Relaxed structures from a DFT study of an O vacancy near the interface of Hf0.5Zr0.5O2/SiO2 on Si(001)

They can include metastable forms and reference structures, such as a clean host or a free molecule. Learned potentials proposed many of the starting structures, and made any amorphous part.

A periodic cell (H4Hf17O129Si122Zr16, charge +1, net moment 1 μB), relaxed in r2SCAN:
288
Lattice="10.8885 0 0 0 10.8885 0 1.0861 -0.355 38.0228" pbc="T T T"
O 2.857 2.715 0.126
O 8.328 8.096 0.189
Si 4.038 3.839 0.289
Si 9.467 9.256 0.272
Si 1.603 1.71 0.413
Si 2.017 7.044 0.391
Si 4.116 9.377 0.424
Si 7.214 6.954 0.504
Si 7.517 1.779 0.573
Si 9.187 3.56 0.603
Si 2.836 0.037 1.619
Si 0.249 8.137 1.55
Si 8.489 0.004 1.722
Si 5.679 2.765 1.653
Si 3.037 5.448 1.725
Si 5.643 8.179 1.746
Si 0.11 2.746 1.846
Si 8.32 5.367 1.801
Si 4.277 1.365 2.981
Si 9.792 6.779 3.002
Si 1.537 9.519 3.007
Si 1.565 4.141 3.071
Si 4.351 6.789 3.134
Si 7.039 9.557 3.053
Si 9.792 1.282 3.197
Si 6.933 4.088 3.162
Si 5.634 0.013 4.389
Si 2.933 2.725 4.38
Si 8.355 2.691 4.446
Si 0.22 5.474 4.444
Si 2.918 8.174 4.394
Si 8.41 8.151 4.374
Si 5.652 5.452 4.54
Si 0.262 10.824 4.501
Si 6.985 1.349 5.789
Si 1.612 1.361 5.796
Si 4.255 4.067 5.808
Si 9.738 4.078 5.782
Si 1.571 6.83 5.79
Si 7.063 6.823 5.811
Si 4.29 9.53 5.771
Si 9.737 9.483 5.802
Si 8.362 -0.02 7.122
Si 0.218 2.716 7.14
Si 5.639 2.716 7.146
Si 2.911 5.455 7.143
Si 5.666 8.178 7.145
Si 2.955 0.006 7.169
Si 8.397 5.437 7.171
Si 0.206 8.144 7.171
Si 9.72 1.345 8.48
Si 4.315 1.37 8.538
Si 1.562 4.101 8.508
Si 7.002 4.07 8.505
Si 4.295 6.795 8.495
Si 1.571 9.516 8.505
Si 7.026 9.535 8.519
Si 9.744 6.795 8.551
Si 11.058 -0.034 9.838
Si 5.69 0.014 9.886
Si 8.352 2.69 9.854
Si 2.953 2.77 9.858
Si 5.647 5.434 9.867
Si 11.098 5.431 9.902
Si 2.95 8.164 9.86
Si 8.368 8.167 9.895
Si 1.558 1.361 11.097
Si 9.685 4.061 11.207
Si 1.587 6.813 11.232
Si 6.979 6.805 11.233
Si 4.339 9.522 11.209
Si 7.034 1.349 11.296
Si 4.317 4.101 11.287
Si 9.713 9.528 11.284
Si 2.948 0.055 12.434
Si 11.062 2.639 12.461
Si 8.328 5.437 12.571
Si 2.965 5.514 12.626
Si 5.665 8.176 12.641
Si 11.116 8.166 12.601
Si 8.338 -0.044 12.711
Si 5.682 2.721 12.663
Si 1.538 4.03 13.731
Si 1.652 9.594 13.82
Si 4.289 1.292 13.925
Si 9.725 6.787 13.914
Si 9.78 1.318 13.97
Si 7.002 4.117 14.044
Si 4.236 6.934 14.077
Si 6.999 9.475 14.15
Si 2.651 2.499 15.064
Si 10.935 5.173 15.075
Si 0.556 0.198 15.232
Si 8.718 2.975 15.21
Si 5.835 5.772 15.316
Si 3.293 8.805 15.292
Si 5.116 10.41 15.261
Si 8.23 7.825 15.418
O 1.586 1.398 15.651
O 9.851 4.075 15.71
O 7.055 6.755 15.787
H 0.847 5.822 16.141
O 3.146 3.27 16.417
O 8.149 2.22 16.55
H 5.399 -0.029 16.656
O 5.065 5.437 16.722
O 11.228 10.326 16.693
O 2.551 8.774 16.814
O 8.948 8.1 16.882
Si 1.264 9.362 17.616
Si 2.638 3.366 17.939
O 6.54 3.704 17.94
O 10.025 5.874 17.921
Si 7.855 2.771 18.038
O 1.1 3.925 18.02
Si 5.307 4.728 18.139
Si 9.769 7.465 18.128
O 11.229 8.181 18.211
O 9.266 3.438 18.547
O 2.726 1.871 18.605
Si 10.539 4.477 18.585
O 3.844 4.197 18.659
O 7.345 1.583 18.991
O 1.808 10.19 18.974
O 5.862 5.716 19.299
Si 1.976 0.844 19.549
O 8.941 7.697 19.531
O 11.373 1.41 19.83
O 6.595 10.138 20.015
O 10.839 4.797 20.138
Si 7.467 0.616 20.261
O 9.07 0.312 20.366
Si 6.41 5.348 20.778
O 2.667 0.523 21.009
Si 10.288 1.136 20.993
O 7.868 4.706 20.975
O 10.577 8.994 21.042
Si 9.281 8.082 21.081
Hf 6.026 8.894 21.397
O 5.356 4.288 21.46
O 6.417 6.807 21.508
O 7.078 1.269 21.673
Zr 9.768 4.592 21.726
O 3.274 5.841 21.708
O 4.05 8.359 21.662
Zr 1.439 9.646 21.668
O 9.93 2.49 21.829
O 9.436 6.719 22.003
O 8.013 8.713 21.976
O 11.006 0.347 22.243
O 2.951 3.23 22.234
Si 3.98 4.474 22.238
O 1.585 7.77 22.277
Si 3.093 7.273 22.41
O 5.379 10.395 22.614
Hf 3.24 1.205 23.003
O 11.286 4.69 23.117
Zr 7.738 6.791 23.327
O 2.654 10.102 23.268
Hf 6.598 0.965 23.587
O 4.991 2.133 23.616
O 1.589 1.962 23.816
O 8.834 4.839 23.839
O 6.506 5.225 23.808
Hf 10.422 1.747 23.882
O 3.899 4.777 23.876
O 8.373 2.096 23.995
O 5.989 7.811 23.973
O 3.472 7.399 24.052
Hf 1.953 3.977 24.177
Zr 4.475 9.385 24.233
O 10.382 0.103 24.808
O 8.955 7.31 24.897
O 6.298 10.252 24.924
Zr 7.41 3.671 24.997
Zr 10.315 5.596 25.009
Hf 5.135 6.108 24.999
O 3.766 0.511 25.062
O 1.41 5.966 25.144
O 10.962 3.455 25.37
O 6.573 1.773 25.634
O 2.655 3.234 25.939
O 5.581 4.196 25.913
Zr 4.56 2.298 26.078
O 3.809 8.899 26.133
Hf 2.32 7.441 26.151
O 6.736 6.374 26.349
O 3.794 6.121 26.559
O 8.693 9.678 26.588
O 1.135 9.074 26.736
Hf 10.539 10.566 26.731
Zr 6.876 -0.239 26.826
O 1.435 0.856 26.851
O 8.034 3.818 26.878
O 9.907 5.98 26.864
Hf 8.359 7.6 26.916
Zr 3.083 -0.237 27.019
O 9.981 1.602 27.13
Hf 0.956 2.783 27.245
O 4.957 0.62 27.452
O 6.584 8.79 27.666
Zr 6.484 4.891 27.876
O 1.957 6.978 28.12
O 5.007 3.293 28.156
O 7.418 1.085 28.282
O 9.864 7.897 28.305
O 2.308 3.797 28.423
O 10.428 3.966 28.367
Hf 8.893 2.578 28.454
Zr 3.31 5.55 28.61
O 7.966 6.148 28.608
O 5.215 6.31 28.902
O 2.69 9.742 28.91
O 10.607 10.383 28.879
Hf 9.898 5.86 29.005
Zr 11.641 8.556 29.053
Zr 5.699 1.729 29.3
O 0.958 1.88 29.402
O 7.266 3.483 29.454
Hf 5.798 8.279 29.47
O 5.444 10.406 29.81
O 3.749 1.445 29.891
O 11.168 6.905 30.235
O 9.281 1.941 30.344
Hf 2.398 2.922 30.302
O 3.031 5.053 30.482
O 7.378 8.135 30.488
Zr 10.877 0.514 30.632
Hf 3.581 10.31 30.57
O 9.517 4.721 30.871
O 4.353 8.391 30.903
O 11.751 9.373 30.964
O 5.816 2.522 31.313
Zr 7.9 3.257 31.496
O 1.996 0.864 31.652
O 1.044 3.71 31.678
Si 7.723 8.384 32.047
Si 10.577 4.505 32.069
O 3.468 3.307 32.199
O 7.066 4.959 32.16
O 9.188 7.819 32.286
Hf 11.184 7.859 32.251
O 9.882 0.138 32.354
O 2.395 7.192 32.352
O 7.49 9.941 32.377
Si 4.835 2.572 32.62
Zr 2.519 5.158 32.589
O 7.773 1.693 32.692
O 3.21 9.818 32.727
O 11.227 5.804 32.757
O 6.499 7.603 32.878
Si 8.409 0.247 33.007
O 4.304 1.072 32.979
Hf 4.066 7.94 33.035
Si 2.776 0.465 33.055
O 4.733 5.94 33.053
O 9.774 3.565 33.152
Si 6.379 5.945 33.209
O 5.452 3.307 33.935
O 11.195 8.733 34.022
O 1.945 0.762 34.371
O 2.456 5.204 34.535
O 8.257 0.064 34.623
O 7.204 5.824 34.604
Si 9.995 3.42 34.821
O 3.423 7.627 34.886
O 11.523 2.861 35.14
O 8.791 2.498 35.333
O 9.27 7.457 35.323
O 3.495 2.525 35.397
O 9.655 4.901 35.36
Si 1.97 1.929 35.518
Si 5.12 2.789 35.47
Si 2.456 6.474 35.547
Si 10.757 8.146 35.458
O 6.205 1.561 35.609
Si 8.505 6.048 35.571
Si 7.815 1.232 35.654
O 11.835 6.992 35.808
O 5.445 3.804 36.702
O 10.81 9.228 36.693
O 1.882 1.238 36.978
O 2.884 5.902 37
O 8.171 0.769 37.146
O 7.885 5.979 37.066
H 5.851 9.595 37.235
H 10.751 3.623 37.291
O 4.117 7.89 37.964

A periodic cell (H4Hf17O129Si122Zr16, charge +2), relaxed in r2SCAN:
288
Lattice="10.8885 0 0 0 10.8885 0 1.0861 -0.355 38.0228" pbc="T T T"
O 2.848 2.736 0.088
O 8.325 8.112 0.154
Si 4.031 3.856 0.273
Si 9.459 9.277 0.267
Si 1.601 1.728 0.409
Si 2.016 7.071 0.409
Si 4.112 9.4 0.411
Si 7.211 6.974 0.494
Si 7.514 1.801 0.589
Si 9.184 3.581 0.596
Si 2.838 0.062 1.611
Si 5.672 2.793 1.649
Si 0.244 8.167 1.55
Si 8.49 0.025 1.726
Si 3.043 5.469 1.722
Si 5.642 8.205 1.732
Si 0.111 2.773 1.836
Si 8.322 5.394 1.791
Si 4.273 1.394 2.976
Si 9.789 6.808 2.998
Si 1.536 9.551 3.001
Si 7.036 9.581 3.048
Si 1.565 4.168 3.064
Si 4.356 6.817 3.126
Si 9.796 1.31 3.191
Si 6.931 4.119 3.151
Si 5.634 0.044 4.381
Si 8.356 2.723 4.434
Si 2.933 2.755 4.375
Si 0.222 5.505 4.437
Si 2.921 8.204 4.382
Si 8.409 8.181 4.37
Si 0.267 -0.031 4.496
Si 5.657 5.484 4.534
Si 1.613 1.394 5.791
Si 6.986 1.383 5.778
Si 4.256 4.102 5.798
Si 9.737 4.112 5.771
Si 1.574 6.865 5.779
Si 7.064 6.856 5.807
Si 9.739 9.519 5.792
Si 4.289 9.562 5.761
Si 8.367 0.02 7.111
Si 0.219 2.753 7.131
Si 5.641 2.752 7.136
Si 2.916 5.494 7.131
Si 5.667 8.214 7.137
Si 2.958 0.04 7.161
Si 8.4 5.473 7.165
Si 0.211 8.182 7.161
Si 4.317 1.406 8.526
Si 9.72 1.386 8.473
Si 1.566 4.142 8.491
Si 7.001 4.108 8.495
Si 4.296 6.835 8.489
Si 9.749 6.835 8.538
Si 1.572 9.554 8.498
Si 7.03 9.575 8.502
Si 11.06 0.009 9.831
Si 8.351 2.735 9.848
Si 2.955 2.812 9.841
Si 5.698 0.053 9.871
Si 5.65 5.474 9.859
Si 11.106 5.473 9.886
Si 2.953 8.207 9.855
Si 8.373 8.211 9.879
Si 1.559 1.411 11.082
Si 9.688 4.114 11.19
Si 1.589 6.853 11.222
Si 6.987 6.852 11.216
Si 4.352 9.567 11.197
Si 7.033 1.391 11.287
Si 4.317 4.138 11.274
Si 9.71 9.572 11.272
Si 2.968 0.117 12.407
Si 11.056 2.69 12.444
Si 2.966 5.548 12.613
Si 8.346 5.5 12.56
Si 5.678 8.215 12.63
Si 11.115 8.21 12.584
Si 8.336 0.003 12.704
Si 5.682 2.763 12.654
Si 1.524 4.077 13.72
Si 1.668 9.646 13.762
Si 4.286 1.347 13.929
Si 9.73 6.85 13.928
Si 9.778 1.372 13.956
Si 7.02 4.167 14.011
Si 4.253 6.956 14.056
Si 6.998 9.524 14.148
Si 2.631 2.551 15.059
Si 10.932 5.224 15.079
Si 0.563 0.235 15.176
Si 8.719 3.035 15.202
Si 3.288 8.817 15.23
Si 5.1 10.442 15.247
Si 5.865 5.806 15.299
Si 8.232 7.891 15.439
O 1.581 1.432 15.644
O 9.844 4.133 15.732
O 7.064 6.805 15.793
H 0.83 5.867 16.159
O 3.086 3.373 16.401
O 8.107 2.304 16.543
O 11.2 10.302 16.59
H 5.375 -0.016 16.651
O 5.14 5.409 16.713
O 2.511 8.711 16.719
O 8.912 8.173 16.932
Si 1.287 9.406 17.535
Si 2.584 3.451 17.924
O 1.049 4.026 18.032
O 9.983 5.97 17.99
Si 7.834 2.777 18.051
O 6.454 3.617 18.096
Si 5.283 4.731 18.147
Si 9.781 7.573 18.157
O 11.234 8.281 18.233
O 2.657 1.977 18.576
O 9.213 3.509 18.57
O 3.786 4.3 18.65
Si 10.49 4.548 18.586
O 1.934 10.308 18.734
O 7.468 1.507 18.977
O 5.863 5.732 19.308
Si 2.019 0.839 19.493
O 9.009 7.841 19.608
O 11.392 1.358 19.852
O 6.599 10.099 20.049
O 10.771 4.817 20.17
Si 7.488 0.574 20.268
O 9.081 0.247 20.501
Si 6.338 5.31 20.791
O 2.861 0.697 20.88
Si 10.324 1.124 21.003
O 7.775 4.64 21.069
Si 9.221 8.079 21.188
O 5.197 4.327 21.439
Hf 5.952 8.828 21.369
O 10.498 8.942 21.548
O 6.345 6.756 21.564
O 7.036 1.267 21.657
Zr 9.715 4.548 21.727
O 9.946 2.472 21.887
O 3.05 5.873 21.869
O 9.318 6.654 22.03
O 7.886 8.668 22.038
O 4.016 8.287 22.097
O 2.831 3.243 22.241
Si 3.842 4.496 22.246
O 11.031 0.424 22.301
O 5.371 10.318 22.619
Si 2.922 7.245 22.701
Hf 3.135 1.125 22.761
O 1.399 7.646 23.037
O 11.267 4.714 23.151
Zr 11.497 9.512 23.154
O 2.52 10.091 23.299
Zr 7.65 6.691 23.354
Hf 6.57 0.896 23.541
O 4.88 1.988 23.598
O 1.585 1.884 23.808
O 6.487 5.07 23.824
Hf 10.42 1.691 23.94
O 3.878 4.669 23.914
O 8.834 4.799 23.925
O 8.408 1.966 24.042
O 6.006 7.688 24.123
Hf 1.894 3.888 24.191
Zr 4.478 9.277 24.224
O 3.507 7.254 24.292
O 10.6 -0.205 24.698
O 9.04 7.38 24.828
Zr 10.353 5.707 24.907
O 6.305 10.177 24.906
Hf 5.145 5.964 25.043
O 3.752 0.314 25.115
Zr 7.474 3.602 25.068
O 10.976 3.297 25.333
O 1.457 5.761 25.344
O 6.553 1.695 25.566
Zr 4.531 2.233 25.772
O 2.684 3.09 25.957
O 5.598 4.039 25.961
O 3.886 8.809 26.228
O 6.849 6.229 26.318
Hf 2.416 7.279 26.251
O 8.705 9.697 26.532
O 3.911 5.993 26.656
O 1.245 9.007 26.685
O 9.822 5.858 26.77
Hf 10.586 10.456 26.82
Zr 6.901 10.573 26.796
O 1.48 0.769 26.853
Hf 8.394 7.54 26.873
O 9.955 1.473 27.031
O 8.021 3.706 26.952
Zr 3.086 10.504 27.011
Hf 0.952 2.713 27.253
O 4.691 0.931 27.402
O 6.638 8.73 27.613
Zr 6.549 4.893 27.96
O 9.992 7.828 28.139
O 7.298 1.08 28.217
O 2.078 6.899 28.213
O 10.403 3.857 28.32
O 2.25 3.736 28.436
Hf 8.89 2.442 28.455
O 4.929 3.644 28.495
O 8.026 6.168 28.636
Zr 3.465 5.385 28.692
Hf 9.936 5.766 28.945
O 2.682 9.719 28.935
O 10.632 10.285 28.856
O 5.301 6.355 28.955
Zr 11.705 8.44 29.08
Zr 5.617 1.845 29.269
O 0.92 1.796 29.383
O 7.325 3.43 29.451
Hf 5.831 8.299 29.464
O 5.401 10.412 29.626
O 3.743 1.454 29.946
O 11.127 6.836 30.207
O 9.261 1.811 30.328
Hf 2.333 2.875 30.328
O 2.971 4.992 30.52
O 7.426 8.204 30.462
Hf 3.617 10.305 30.577
Zr 10.876 0.426 30.665
O 9.539 4.644 30.827
O 4.42 8.429 30.921
O 11.715 9.296 30.964
O 5.823 2.481 31.303
Zr 7.909 3.203 31.52
O 1.957 0.813 31.643
O 1.018 3.627 31.724
Si 7.729 8.351 32.047
Si 10.562 4.458 32.066
O 7.054 4.904 32.141
O 3.455 3.257 32.2
O 2.4 7.139 32.332
O 9.182 7.756 32.283
Hf 11.173 7.804 32.286
O 9.881 0.087 32.375
O 7.489 9.894 32.429
Si 4.826 2.518 32.607
Zr 2.516 5.101 32.637
O 7.771 1.64 32.694
O 11.223 5.755 32.746
O 3.169 9.769 32.711
O 6.49 7.545 32.822
O 4.288 1.003 32.909
Si 8.409 0.202 33.044
Hf 4.056 7.899 33.043
Si 2.749 0.415 33.051
O 9.72 3.547 33.14
O 4.724 5.895 33.056
Si 6.375 5.897 33.195
O 5.451 3.247 33.914
O 11.186 8.715 34.015
O 1.931 0.737 34.362
O 2.438 5.193 34.566
O 7.206 5.8 34.581
O 8.266 0.045 34.656
Si 9.972 3.404 34.824
O 3.409 7.61 34.879
O 11.505 2.839 35.102
O 8.759 2.491 35.324
O 9.65 4.895 35.339
O 9.259 7.451 35.299
O 3.483 2.503 35.354
Si 1.955 1.913 35.509
Si 5.11 2.762 35.467
Si 10.739 8.147 35.467
O 6.187 1.529 35.608
Si 8.498 6.041 35.566
Si 2.44 6.471 35.575
Si 7.801 1.218 35.678
O 11.818 6.99 35.804
O 5.437 3.801 36.67
O 10.802 9.243 36.677
O 1.872 1.24 36.969
O 2.873 5.914 37.02
O 7.878 5.985 37.054
O 8.164 0.775 37.165
H 5.838 9.612 37.214
H 10.733 3.625 37.27
O 4.109 7.912 37.949

A periodic cell (H4Hf17O129Si122Zr16, charge +2), relaxed in r2SCAN:
288
Lattice="10.8885 0 0 0 10.8885 0 1.0861 -0.355 38.0228" pbc="T T T"
O 2.858 2.742 0.117
O 8.331 8.113 0.174
Si 4.032 3.87 0.314
Si 9.457 9.286 0.284
Si 1.598 1.747 0.425
Si 2.009 7.078 0.424
Si 4.113 9.402 0.44
Si 7.206 6.986 0.514
Si 7.51 1.803 0.568
Si 9.181 3.583 0.61
Si 2.83 0.064 1.629
Si 0.241 8.171 1.571
Si 8.477 0.03 1.731
Si 5.677 2.785 1.663
Si 3.03 5.474 1.748
Si 8.313 5.392 1.805
Si 5.64 8.206 1.764
Si 0.105 2.774 1.861
Si 4.276 1.386 2.994
Si 9.787 6.801 3.016
Si 1.537 9.547 3.026
Si 1.562 4.162 3.092
Si 7.039 9.58 3.072
Si 9.79 1.302 3.207
Si 6.934 4.107 3.172
Si 4.353 6.811 3.153
Si 5.633 0.035 4.407
Si 2.934 2.744 4.398
Si 2.92 8.196 4.411
Si 8.41 8.171 4.393
Si 0.26 -0.041 4.519
Si 8.356 2.712 4.46
Si 0.218 5.496 4.462
Si 5.655 5.468 4.556
Si 1.615 1.379 5.815
Si 6.989 1.367 5.806
Si 4.259 4.083 5.827
Si 9.741 4.095 5.8
Si 1.575 6.848 5.808
Si 7.067 6.839 5.83
Si 4.294 9.548 5.791
Si 9.741 9.501 5.822
Si 8.366 -0.002 7.142
Si 2.96 0.022 7.189
Si 0.223 2.733 7.16
Si 5.644 2.731 7.167
Si 2.917 5.471 7.162
Si 8.402 5.453 7.192
Si 0.213 8.16 7.192
Si 5.671 8.193 7.166
Si 9.728 1.358 8.501
Si 1.571 4.115 8.53
Si 7.01 4.082 8.527
Si 4.304 6.807 8.518
Si 1.581 9.527 8.528
Si 7.035 9.547 8.541
Si 4.326 1.38 8.56
Si 9.754 6.807 8.573
Si 5.7 0.022 9.914
Si 11.067 -0.024 9.859
Si 8.36 2.702 9.878
Si 2.965 2.781 9.878
Si 5.659 5.447 9.89
Si 11.108 5.443 9.928
Si 2.962 8.175 9.885
Si 8.379 8.179 9.918
Si 1.573 1.366 11.114
Si 9.693 4.072 11.231
Si 4.357 9.523 11.241
Si 7.049 1.355 11.324
Si 4.332 4.108 11.308
Si 1.601 6.824 11.26
Si 6.995 6.816 11.26
Si 9.726 9.536 11.309
Si 2.963 0.06 12.455
Si 11.073 2.641 12.473
Si 2.983 5.519 12.647
Si 8.344 5.452 12.603
Si 11.13 8.177 12.631
Si 8.354 -0.041 12.744
Si 5.697 2.728 12.687
Si 5.688 8.177 12.683
Si 1.549 4.03 13.735
Si 4.308 1.291 13.945
Si 1.675 9.598 13.85
Si 9.807 1.318 13.994
Si 9.75 6.795 13.955
Si 7.02 4.123 14.07
Si 4.261 6.919 14.116
Si 7.027 9.476 14.199
Si 2.667 2.505 15.063
Si 10.964 5.17 15.098
Si 8.746 2.984 15.219
Si 0.588 0.203 15.266
Si 3.321 8.792 15.309
Si 5.133 10.411 15.292
Si 5.862 5.765 15.369
Si 8.263 7.819 15.479
O 1.61 1.411 15.692
O 9.877 4.078 15.739
O 7.079 6.755 15.832
H 0.882 5.803 16.171
O 3.171 3.322 16.392
O 8.17 2.231 16.56
H 5.398 -0.024 16.69
O 11.27 10.319 16.739
O 5.133 5.434 16.804
O 2.571 8.735 16.84
O 8.97 8.042 16.973
Si 1.284 9.314 17.627
Si 2.707 3.332 17.924
O 6.625 3.715 18.046
O 10.102 5.821 17.988
Si 7.913 2.745 18.059
O 1.176 3.886 18.101
Si 5.361 4.704 18.207
Si 9.813 7.402 18.195
O 11.255 8.16 18.284
O 2.839 1.79 18.494
O 9.34 3.375 18.586
Si 10.607 4.42 18.644
O 3.91 4.119 18.692
O 7.396 1.521 18.969
O 1.829 10.118 19.035
O 5.845 5.666 19.433
Si 2.063 0.831 19.478
O 9.029 7.581 19.641
O 0.577 1.441 19.662
O 6.773 9.916 19.764
O 9.231 0.109 20.058
Si 7.615 0.387 20.072
O 10.858 4.738 20.22
Si 10.33 1.056 20.733
O 2.737 0.523 20.935
Si 6.395 5.21 20.885
O 7.858 4.563 20.995
O 4.18 8.145 21.011
Hf 6.117 8.704 21.139
Si 9.346 7.932 21.202
O 10.592 8.904 21.265
Zr 1.569 9.482 21.384
O 9.751 2.336 21.537
O 3.364 5.596 21.474
O 7.265 0.883 21.564
O 5.41 4.074 21.558
Zr 9.706 4.455 21.728
O 6.438 6.644 21.677
O 1.804 7.607 21.823
O 11.102 0.364 22.027
Si 3.325 7.127 21.952
O 8.034 8.538 22.033
O 9.502 6.575 22.14
Si 3.963 4.291 22.208
O 2.874 3.093 22.26
O 5.525 10.018 22.503
Hf 3.159 1.054 22.958
O 2.767 9.9 23.023
O 11.044 3.868 23.224
Hf 6.646 0.784 23.422
O 4.989 1.821 23.353
Hf 10.448 1.674 23.519
Zr 7.755 6.752 23.491
O 3.828 7.277 23.526
O 3.859 4.639 23.837
O 1.578 1.776 23.932
O 8.344 2.063 23.852
O 6.476 5.187 23.862
O 8.831 4.849 23.95
Hf 1.946 3.808 24.22
Zr 4.523 9.227 24.163
O 6.127 7.735 24.287
O 1.321 5.942 24.649
O 10.303 0.173 24.758
Zr 7.401 3.595 24.892
O 6.264 10.214 24.881
O 3.707 0.301 25.036
Hf 5.023 6.053 24.975
Zr 10.381 5.377 25.218
O 8.945 7.079 25.283
O 6.503 1.719 25.556
O 11.136 3.553 25.662
O 2.755 3.048 25.941
O 5.573 4.127 25.896
O 3.492 8.598 25.887
Zr 4.604 2.317 26.192
Hf 1.938 7.153 26.258
O 3.512 5.909 26.455
O 6.504 6.394 26.462
O 8.571 9.772 26.615
Hf 10.46 10.601 26.646
Zr 6.76 -0.172 26.775
O 8.091 3.854 26.75
O 1.057 9.065 26.75
Zr 2.947 10.367 26.825
O 1.48 0.785 26.853
O 11.105 6.095 26.995
Hf 8.116 7.725 27.022
O 9.998 1.589 27.182
O 4.741 0.605 27.412
Hf 0.992 2.711 27.377
O 6.387 8.87 27.648
Zr 6.492 4.861 27.812
O 5.034 3.214 28.116
O 7.313 1.143 28.226
O 9.795 7.891 28.19
O 2.222 7.197 28.306
Hf 8.853 2.59 28.441
O 2.343 3.808 28.45
O 10.381 3.954 28.357
O 8.118 6.064 28.377
Zr 3.345 5.602 28.655
O 2.674 9.821 28.84
Hf 10.035 5.889 28.93
O 5.25 6.3 28.899
O 10.547 10.402 28.884
Zr 11.614 8.635 29.021
Zr 5.66 1.701 29.396
O 0.96 1.911 29.43
O 7.265 3.533 29.438
Hf 5.663 8.332 29.492
O 5.37 10.464 29.837
O 3.723 1.505 29.952
O 11.167 6.989 30.187
O 9.26 1.96 30.305
Hf 2.384 2.983 30.368
O 7.304 8.154 30.41
O 3.005 5.082 30.506
Zr 10.845 0.546 30.629
Hf 3.454 10.364 30.566
O 9.538 4.787 30.831
O 4.254 8.447 30.899
O 0.95 9.443 30.931
O 5.797 2.597 31.326
Zr 7.902 3.338 31.486
O 1.976 0.93 31.676
O 1.026 3.772 31.715
Si 7.703 8.436 31.967
Si 10.557 4.584 32.069
O 7.047 5.023 32.142
O 3.457 3.371 32.235
O 9.189 7.91 32.168
O 9.863 0.157 32.339
Hf 11.186 7.942 32.253
O 7.471 9.999 32.282
O 2.376 7.258 32.382
O 7.775 1.743 32.632
Zr 2.504 5.224 32.628
Si 4.828 2.637 32.653
O 11.204 5.893 32.738
O 3.188 9.885 32.74
O 6.503 7.662 32.833
Si 8.376 0.286 32.972
O 4.298 1.136 33
Si 2.77 0.534 33.081
O 9.734 3.649 33.136
O 4.719 6.018 33.055
Hf 4.036 8.01 33.081
Si 6.368 6.011 33.2
O 5.454 3.373 33.956
O 11.154 8.788 34.015
O 1.93 0.822 34.387
O 8.189 0.1 34.579
O 2.438 5.262 34.556
O 7.183 5.889 34.592
Si 9.969 3.469 34.817
O 3.4 7.68 34.91
O 11.503 2.92 35.119
O 8.771 2.521 35.285
O 9.243 7.505 35.301
O 3.478 2.595 35.391
O 9.62 4.945 35.358
Si 1.953 1.995 35.533
Si 5.107 2.845 35.495
Si 10.723 8.199 35.465
Si 7.79 1.266 35.643
O 6.182 1.606 35.609
Si 8.478 6.1 35.577
Si 2.428 6.527 35.583
O 11.804 7.042 35.791
O 5.439 3.853 36.722
O 10.789 9.273 36.697
O 1.866 1.302 36.985
O 2.847 5.947 37.024
O 8.177 0.803 37.123
O 7.859 6.029 37.065
H 5.848 9.614 37.247
H 10.739 3.637 37.29
O 4.118 7.909 37.974
